CH3CHC* → CH2CHC* + H*, Al/Cu-terminated θ-CuAl2(101) by rev-vdW-DF2 -> dTS(C-H), breaking bond 1.84 angstrom, magnitude of the imaginary frequency at the transition state in the rigid-slab approximation 503 cm-1, net QTAIM charge on the adsorbate in the transition state -1.97 e, ΔZPE‡ (forward) -0.18 eV
amorphous In-Zn oxide (In:Zn = 1:1), O atom (bonded to 1 In and 3 Zn; 2.46 Å from the defect) at an O vacancy holding two H (charge 0; as two H on metals; the missing O was bonded to 3 In and 1 Zn; nearest metals Zn at 1.9 Å, In at 2.1 Å, In at 2.2 Å, In at 2.8 Å and In at 3.0 Å) by HSE06 on r²SCAN geometries (remark: such values missed their lab check; a learned potential made the glass) -> ¹⁷O NMR quadrupolar coupling parameter C_Q 2.29 MHz
gaseous ZnH(OEt), name: ethoxohydridozinc by binary-encounter-Bethe (BEB) theory on Hartree-Fock orbitals with an ωB97M-V threshold (remark: this method missed its lab check) -> peak electron-impact TICS 9.99 Å²
SiO2(101) (α-cristobalite, 4.9 single silanols/nm²), band of the O-H stretch of weakly hydrogen-bonded OH bonded to Si (the higher in wavenumber of 2 such; 3 modes per cell) at the reacting site before the step O-H* + SiPh(OMe)3 → O-SiPh(OMe)2* + MeOH, lateral cell size 1.6 nm² by rev-vdW-DF2 (remark: such values missed their lab check in r2SCAN+rVV10) -> intensity-weighted ⟨ν̃_harm⟩ 3622 cm-1
Al(CH3)Cl2 adsorbate on NiAl(100), Al-terminated by r²SCAN+rVV10//rev-vdW-DF2 (remark: the same calculation in rev-vdW-DF2 missed its lab check) -> adsorption energy E_ads (negative = bound) -2.75 eV, reaction energy to form it from solid aluminum and gaseous CH4, HCl and H2 -4.30 eV
AlSb (space group F-43m), O on Sb's site at the Sb core of the 30° Shockley partial, Burgers vector 1/6⟨112⟩, line along ⟨110⟩, glide plane (111), core structure: glide set, with its core atoms paired along the line, one defect per 17.5 Å of line by HSE06 on r²SCAN geometries (remark: the same calculation in r2SCAN missed its lab check in Si; includes the potential of a charged line, which depends on the cell) -> defect–dislocation interaction energy, attraction counted as positive, Fermi energy 0.14 eV above the valence band edge 0.74 eV, defect–dislocation interaction energy, attraction counted as positive, Fermi energy 1.01 eV above the valence band edge 1.94 eV
the gas-phase abstraction Ir(EtCp)(CO)2 + CH3 → Ir(cyclo[C(CH2CH2)CHCHCHCH])(CO)2 + CH4 by ωB97X-D3(BJ) -> Δ‡S at 298 K and 1 bar (doublet PES, referenced to separated reactants) -145.1 J/(mol K), ZPVE term in the enthalpy barrier for the doublet channel with respect to infinitely separated reactants -2.9 kJ/mol
tetragonal (P42/nmc) Hf0.5Zr0.5O2 with Sr on 3.12% of the cation sites and compensating vacancies on 1.56% of the O sites, clamped to the polar phase's (001) plane at -1% biaxial strain, in its own lowest orientation, one quasi-random Zr16Hf15SrO63 cell by r²SCAN+rVV10 -> mean Bader charge on Zr atoms 2.69 e